Calculated properties

tetragonal AgCu5Pt4 (space group P4/mmm, No. 123), (101) surface plane, 10.8 Å film
functional: HSE06 hybrid DFT
computed band gap: 0.00 eV